Crystal & Space group & Functional & Remark & Net moment [μB/atom] \\
\hline
Co4NiIr5 & Amm2 & r2SCAN meta-GGA & - & 1.2 \\
Mn8Rh7Cu & Pm-3m, No. 221 & r2SCAN+rVV10 & - & 0.0 \\
HfMo2O5 & C2/m, No. 12 & r2SCAN meta-GGA & the magnetic order is undecided & 0.1 \\
Ta2MoC2 & Fddd, No. 70 & r2SCAN meta-GGA & - & 0.0 \\
IrZn4C3 & P-3m1, No. 164 & r2SCAN meta-GGA & - & 0.0 \\
WOs & Pmma, No. 51 & r2SCAN meta-GGA & - & 0.0 \\
Cs6TeS & Imm2 & r2SCAN+rVV10 & - & 0.0 \\
Co5TeO7 & P21 & r2SCAN+U+rVV10 & - & 0.0 \\
AgNiPS4 & P1, No. 1 & r2SCAN+rVV10 & - & 0.0 \\
BaMn2N2 & P3, No. 143 & r2SCAN meta-GGA & - & 0.1 \\
CaBi2SiO6 & P2_1, No. 4 & r2SCAN meta-GGA & - & 0.0 \\
Ni2Cu3Au4 & I4/mmm & r2SCAN meta-GGA & the magnetic order is undecided & 0.1 \\
SrW3 & P-3m1, No. 164 & r2SCAN meta-GGA & the magnetic order is undecided & 0.0 \\
Mn4NiSi5 & P2_12_12_1, No. 19 & r2SCAN meta-GGA & - & 0.0 \\
NaAgSc2Se4 & R-3m, No. 166 & r2SCAN meta-GGA & - & 0.0 \\
Ba2HfIrO6 & P-3m1, No. 164 & r2SCAN meta-GGA & - & 0.1 \\
Ag2PbCdO4 & C2/m & r2SCAN meta-GGA & - & 0.0 \\
Zn3AlCrN4 & P2_1/c, No. 14 & r2SCAN+rVV10 & - & 0.0 \\
trirutile-type magnesium bismuthate & - & r2SCAN+rVV10 & - & 0.0 \\
Ti2MoN4 & Cm, No. 8 & r2SCAN meta-GGA & - & 0.0 \\
LaGeP2 & P2_1, No. 4 & r2SCAN+rVV10 & - & 0.0 \\
Fe2SiO3Se & Pbam, No. 55 & r2SCAN+rVV10 & - & 0.0 \\
BaTa3Zn5 & P6/mmm, No. 191 & r2SCAN meta-GGA & the magnetic order is undecided & 0.0 \\
VNiSi2 & I4/mmm, No. 139 & r2SCAN meta-GGA & - & 0.2 \\
Fe2Pd4SeS3 & Cm, No. 8 & r2SCAN meta-GGA & - & 0.0 \\
Sn2RuSe6 & P2_1/m, No. 11 & r2SCAN meta-GGA & - & 0.0 \\
Li4Mn8Fe3AlO16 & Pmmm, No. 47 & r2SCAN+U & the magnetic order is undecided & 0.1 \\
VCu3P2 & P-4m2, No. 115 & r2SCAN+rVV10 & - & 0.3 \\
V3FeNi2Si3 & Amm2, No. 38 & r2SCAN meta-GGA & - & 0.0 \\
Ta2RuSi & P4_2/n, No. 86 & r2SCAN meta-GGA & - & 0.0 \\
CuZr2O5 & P2_1/c, No. 14 & r2SCAN meta-GGA & - & 0.0 \\
BaGa5Si3 & P4mm, No. 99 & r2SCAN meta-GGA & - & 0.0 \\